With HSE06, we obtain for monoclinic RbAg3GeS4 (P21/m, #11) a calculated lowest direct bandgap of 2.31 eV and a calculated Eg (with SOC) of 2.26 eV. Calculations on CuScHfS4 (Imma) with HSE06 yield a calculated lowest direct bandgap of 0.90 eV, a calculated Eg (with SOC) of 0.89 eV and a calculated direct gap Eg,dir with spin-orbit coupling included of 0.89 eV. Calculations on AgHfF5 (Immm) with HSE06 yield a calculated lowest direct bandgap of 5.25 eV, a calculated Eg (with SOC) of 4.77 eV and a calculated direct gap Eg,dir with spin-orbit coupling included of 5.13 eV. With HSE06, we obtain for RbUPuO6 (C2/m) a calculated lowest direct bandgap of 2.58 eV. Calculations on C16H12FNO3 (P-1) with HSE06 yield a calculated lowest direct bandgap of 3.51 eV and a calculated Eg (with SOC) of 3.42 eV. With HSE06, we obtain for tetragonal rubidium copper bromide (Rb2CuBr5) (I4mm, #107) a calculated lowest direct bandgap of 0.96 eV and a calculated Eg (with SOC) of 0.88 eV. With r2SCAN, we obtain for rhombohedral potassium copper fluoride (KCuF6) (R-3m, #166) a calculated lowest direct bandgap of 1.09 eV. With r²SCAN+rVV10, we obtain for triclinic C14H11Br2Cu2N5 (P-1, #2) a calculated lowest direct bandgap of 0.50 eV. Calculations on cubic Cs2PaAt6 (Fm-3m, #225) with HSE06 yield a calculated lowest direct bandgap of 3.18 eV. With r2SCAN, we obtain for cubic rubidium calcium cobalt hydride (RbCaCoH6) (F-43m, #216) a calculated lowest direct bandgap of 2.38 eV. With HSE06, we obtain for rhombohedral mercury manganese chloride (HgMn3Cl8) (R-3m, #166) a calculated lowest direct bandgap of 3.26 eV and a calculated Eg (with SOC) of 3.25 eV. With HSE06, we obtain for tetragonal zinc manganese gallium selenide (ZnMnGa4Se8) (P-4, #81) a calculated lowest direct bandgap of 2.62 eV.